According to CCSD(T)//ωB97X-D3(BJ), gaseous ReO2F2 (name: difluorodioxorhenium) (remark: not checked against measurements) has an IE_v of 10.03 eV, an adiabatic ionization potential of 9.25 eV, a VEA of 2.06 eV, an EA_adiab of 2.76 eV and a negative-ion vertical detachment energy of 3.49 eV.

At the B2GP-PLYP-D3(BJ)//ωB97X-D3(BJ) level, gaseous Ir(MeCp)(cod) (name: (1,5-cyclooctadiene)(methylcyclopentadienyl)iridium) (remark: not checked against measurements) shows an IE_v of 7.06 eV and an adiabatic ionization potential of 6.66 eV.

According to r²SCAN-D4//ωB97X-D3(BJ), gaseous SiClBr2I (name: dibromochloroiodosilane) (remark: this method's mean absolute error is over its lab check's limit) has an IE_v of 9.59 eV.

According to r²SCAN-D4//ωB97X-D3(BJ), gaseous Co2(CO)8 (name: dicobalt octacarbonyl) (remark: the double hybrid and the other functionals disagree) has an IE_v of 8.19 eV.

At the r²SCAN-D4//ωB97X-D3(BJ) level, gaseous CH2NHMe (name: methylaminomethyl radical) (remark: not checked against measurements) shows an IE_v of 6.72 eV.

According to B2GP-PLYP-D3(BJ)//ωB97X-D3(BJ), gaseous HfCl3(NHMe) (name: trichloro(methylamido)hafnium) (remark: not checked against measurements) has an IE_v of 9.68 eV, an adiabatic ionization potential of 9.06 eV, a VEA of -0.10 eV, an EA_adiab of 0.56 eV and a negative-ion vertical detachment energy of 1.96 eV.

At the PBE0-D3(BJ)//ωB97X-D3(BJ) level, gaseous Bi(NMe2)2 (name: bis(dimethylamido)bismuth) (remark: not checked against measurements) shows an IE_v of 6.43 eV, an adiabatic ionization potential of 6.10 eV, a VEA of 0.83 eV, an EA_adiab of 1.24 eV and a negative-ion vertical detachment energy of 1.42 eV.

According to PBE0-D3(BJ)//ωB97X-D3(BJ), gaseous Si(NH2)(NMe2) (name: amido(dimethylamido)silicon) (remark: not checked against measurements) has an IE_v of 8.31 eV and an adiabatic ionization potential of 7.76 eV.

According to B2GP-PLYP-D3(BJ)//ωB97X-D3(BJ), gaseous ZrCpBr2 (name: dibromo(cyclopentadienyl)zirconium) (remark: not checked against measurements) has an IE_v of 6.83 eV, an adiabatic ionization potential of 6.78 eV and a VEA of 0.77 eV.

According to PBE0-D3(BJ)//ωB97X-D3(BJ), gaseous WF4(NH2) (name: amidotetrafluorotungsten) (remark: not checked against measurements) has an IE_v of 8.92 eV, an adiabatic ionization potential of 8.45 eV, a VEA of 0.90 eV, an EA_adiab of 1.39 eV and a negative-ion vertical detachment energy of 2.14 eV.

According to ωB97M-V//ωB97X-D3(BJ), gaseous InH3(SMe2) (name: (dimethyl sulfide)trihydridoindium) (remark: not checked against measurements) has an IE_v of 9.65 eV, an AEA (anion consists of loosely bound fragments) of 0.27 eV and a vertical detachment energy of the anion (weakly bound fragments) of 3.82 eV.

According to B2GP-PLYP-D3(BJ)//ωB97X-D3(BJ), gaseous AlHMeCl (name: chlorohydrido(methyl)aluminium) has an IE_v of 10.61 eV and an adiabatic ionization potential of 9.79 eV.

At the ωB97M-V//ωB97X-D3(BJ) level, gaseous AsOF2 (name: difluorooxoarsenic) (remark: not checked against measurements; spin-contaminated) shows an IE_v of 12.07 eV.

According to B2GP-PLYP-D3(BJ)//ωB97X-D3(BJ), gaseous IrCl2(NH2) (name: amidodichloroiridium) (remark: not checked against measurements) has an IE_v of 8.62 eV, an adiabatic ionization potential of 8.56 eV, a VEA of 1.51 eV, an EA_adiab of 2.22 eV and a negative-ion vertical detachment energy of 2.76 eV.

At the ωB97M-V//ωB97X-D3(BJ) level, gaseous Ni(CO)2(py) (name: dicarbonyl(pyridine)nickel) (remark: not checked against measurements; the double hybrid and the other functionals disagree) shows an IE_v of 6.70 eV and an adiabatic ionization potential of 6.06 eV.

At the r²SCAN-D4//ωB97X-D3(BJ) level, gaseous Rh(Me-amd)(CO) (name: carbonyl(N,N'-dimethylacetamidinato)rhodium) (remark: not checked against measurements) shows an IE_v of 7.00 eV, an adiabatic ionization potential of 6.76 eV, a VEA of 0.77 eV and an EA_adiab of 1.23 eV.

According to B2GP-PLYP-D3(BJ)//ωB97X-D3(BJ), gaseous RuCpEt(CO)2 (name: dicarbonyl(cyclopentadienyl)(ethyl)ruthenium) (remark: not checked against measurements; an electronic state is unsure) has an IE_v of 8.38 eV.

According to r²SCAN-D4//ωB97X-D3(BJ), gaseous SOI2 (name: diiodooxosulfur) (remark: not checked against measurements) has an IE_v of 9.40 eV, a first adiabatic ionization energy (cation relaxes to a rearranged structure) of 9.14 eV, a VEA of 1.69 eV and an EA_adiab of 2.99 eV.

According to r²SCAN-D4//ωB97X-D3(BJ), gaseous CoS (name: cobalt monosulfide) (remark: not checked against measurements) has an IE_v of 8.34 eV, an adiabatic ionization potential of 8.35 eV and a VEA of 1.61 eV.

According to PBE0-D3(BJ)//ωB97X-D3(BJ), gaseous cod (name: 1,5-cyclooctadiene) has an IE_v of 8.61 eV and an adiabatic ionization potential of 8.34 eV.

According to CCSD(T)//ωB97X-D3(BJ), gaseous SiH2Me2 (name: dimethylsilane) (remark: not checked against measurements) has an IE_v of 11.23 eV and an adiabatic ionization potential of 10.06 eV.

According to CCSD(T)//ωB97X-D3(BJ), gaseous SbClBr (name: bromochloroantimony) (remark: not checked against measurements) has an IE_v of 8.21 eV, an adiabatic ionization potential of 8.17 eV and a VEA of 1.71 eV.

According to r²SCAN-D4//ωB97X-D3(BJ), gaseous Rh(acac) (name: (acetylacetonato)rhodium) (remark: not checked against measurements; a ground state's spin is unsure) has an IE_v of 6.82 eV, an adiabatic ionization potential of 6.71 eV, a VEA of 0.71 eV, an EA_adiab of 0.76 eV and a negative-ion vertical detachment energy of 0.92 eV.

At the r²SCAN-D4//ωB97X-D3(BJ) level, gaseous Bi(OMe)3 (name: trimethoxobismuth) (remark: not checked against measurements) shows an IE_v of 8.99 eV, an adiabatic ionization potential of 8.58 eV, an EA_adiab of 0.82 eV and a negative-ion vertical detachment energy of 2.22 eV.